First-principles data

At the HSE06 level, a S-on-N substitution (S_N) (next to 1 Hf, 3 Nb and 2 Zr) in triclinic Nb2ZrHfN4 (P-1) (1 in every 16 substituted) shows a substitution energy of 2.03 eV. At the TM level, Mo on a lattice site (Mo_Ge) (site 2 of 2) in 4H-Ge (P63/mmc) (1 in every 32 substituted) (remark: doubtful: it includes the strain energy of another functional's geometry) shows a substitution energy of 3.09 eV. At the SevenNet-l3i5 (machine-learned potential) level, a S-on-Se substitution (S_Se) (3-fold site) in tetragonal GaMo4Se8 (I-4m2) (1 in every 16 substituted) shows a substitution energy of -0.42 eV. At the HSE06 level, Si substituting for Pd in L12 TiPd3 (Pm-3m) (1 in 24) shows a substitution energy of 1.97 eV. At the r2SCAN level, a Hf-on-vanadium substitution (Hf_V) in tetragonal V2Ti2GeSi (P4mm) (1 in every 8 substituted) shows a substitution energy of 0.88 eV. According to PET-OMat-S (machine-learned potential), a Cu-on-Ir substitution (Cu_Ir) in tetragonal AlZnIr2 (P4/mmm) (1 in every 16 substituted) has a substitution energy of 0.52 eV. According to r2SCAN+rVV10+SOC, a Zn-on-Al substitution (Zn_Al) (8-fold site) in tetragonal Al3Rh2Ru (P4/mmm) (1 in every 12 substituted) has a substitution energy of 1.34 eV. At the PBEsol level, N substituting for C in Ti3TaC2 (P63/mmc) (1 in 16) shows a substitution energy of -2.35 eV. At the PET-OMat-S (machine-learned potential) level, a Sb-on-Sn substitution (Sb_Sn) in tetragonal SnInAg5 (P4/mmm) (1 in every 4 substituted) shows a substitution energy of 0.04 eV. At the r2SCAN level, a Ge-on-N substitution (Ge_N) (site 2 of 2) in orthorhombic ZnSiN2 (1 in every 16 substituted) shows a substitution energy of 6.64 eV. At the MACE-MPA-0 (machine-learned potential) level, a Ge-on-Ir substitution (Ge_Ir) in L10 IrV (1 in every 16 substituted) shows a substitution energy of 0.72 eV. According to PBEsol, Sr substituting for Ca (site 1 of 2) in Ca2RuAgO6 (R3) (1 in 14) (remark: doubtful: it includes the strain energy of another functional's geometry) has a substitution energy of 0.10 eV. According to r2SCAN+rVV10, a Ga-on-Ta substitution (Ga_Ta) in rhombohedral TaBiBa2O6 (1 in every 4 substituted) has a substitution energy of 6.51 eV. At the r2SCAN level, a Pt-on-Au substitution (Pt_Au) (next to 10 Au and 2 Cr) in tetragonal Au8Cr (I4/mmm) (1 in every 24 substituted) shows a substitution energy of -0.09 eV. At the LDA level, a Se-on-N substitution (Se_N) in rhombohedral Zr6NO (R-3) (1 in every 4 substituted) (remark: doubtful: it includes the strain energy of another functional's geometry) shows a substitution energy of 3.08 eV. At the r2SCAN level, a Sb-on-Ge substitution (Sb_Ge) in monoclinic ordered WGe0.5Si1.5 (P21/m) (1 in every 4 substituted) shows a substitution energy of 1.84 eV. At the SevenNet-0 (machine-learned potential) level, a Ga-on-Sb substitution (Ga_Sb) in trigonal Bi2Hf4SbP (P-3m1) (1 in every 4 substituted) shows a substitution energy of 0.34 eV. According to AM05, Ge substituting for Al in Sr2AlNbO6 (Fm-3m) (1 in 4) (remark: doubtful: it includes the strain energy of another functional's geometry) has a substitution energy of 5.51 eV. At the PBEsol+D3(BJ) level, an Ag-on-Ge substitution (Ag_Ge) (site 3 of 3) in triclinic CaGe2O5 (1 in every 8 substituted) (remark: doubtful: it includes the strain energy of another functional's geometry) shows a substitution energy of 7.40 eV. At the r2SCAN level, an Au-on-Pt substitution (Au_Pt) (next to 3 Al and 5 Ru) in monoclinic Al4NiPt4Ru3 (Cm) (1 in every 12 substituted) shows a substitution energy of 0.92 eV. According to MS1, a C-on-O substitution (C_O) in anti-ThCr2Si2-type BiLa2O2 (1 in every 10 substituted) (remark: doubtful: it includes the strain energy of another functional's geometry) has a substitution energy of 8.50 eV. At the r2SCAN+SOC level, a W-on-Cu substitution (W_Cu) (site 2 of 2) in famatinite-type Cu3AsSe4 (1 in every 12 substituted) (remark: doubtful: it includes the strain energy of another functional's geometry) shows a substitution energy of 1.06 eV. According to PBEsol, a Sn-on-Ge substitution (Sn_Ge) in triclinic AlSr2GeAs (P-1) (1 in every 6 substituted) has a substitution energy of -0.14 eV. At the r2SCAN level, a Sb-on-In substitution (Sb_In) (11-fold site) in trigonal In3Pd2 (P-3m1) (1 in every 18 substituted) shows a substitution energy of 0.50 eV. At the HSE06 level, a Ta-on-Hf substitution (Ta_Hf) in AlB2-type HfB2 (P6/mmm) (1 in every 8 substituted) shows a substitution energy of 0.97 eV. According to HSE06, Y substituting for Cd in CdSe (Fm-3m) (1 in 16) (remark: doubtful: it includes the strain energy of another functional's geometry) has a substitution energy of -3.86 eV. According to PBEsol, a Fe-on-Co substitution (Fe_Co) in trigonal CoSi4 (P3121) (1 in every 6 substituted) has a substitution energy of -0.03 eV. According to MACE-MPA-0 (machine-learned potential), a Mn-on-Ru substitution (Mn_Ru) (13-fold site) in tetragonal Ru3MoSi2 (P4/mmm) (1 in every 12 substituted) has a substitution energy of 0.50 eV. At the PET-OMat-S (machine-learned potential) level, a Sb-on-Sn substitution (Sb_Sn) (next to 4 Sn and 2 Te) in tetragonal Sn3Te (P4/mmm) (1 in every 24 substituted) shows a substitution energy of 0.10 eV. At the PET-OMAD-S (machine-learned potential) level, a S-on-Te substitution (S_Te) (site 1 of 2) in rhombohedral PtLa8As3Te4 (R-3m) (1 in every 8 substituted) shows a substitution energy of -0.73 eV. At the r2SCAN+SOC level, a Mg-on-Ti substitution (Mg_Ti) (site 2 of 2) in Ni3Ti-type Pt3Ti (1 in every 12 substituted) shows a substitution energy of 0.44 eV. According to r2SCAN+D3(BJ)+SOC, a Cd-on-Al substitution (Cd_Al) (site 1 of 2) in triclinic Al2Ga3BAs6 (P1) (1 in every 4 substituted) (remark: doubtful: it includes the strain energy of another functional's geometry) has a substitution energy of 1.65 eV.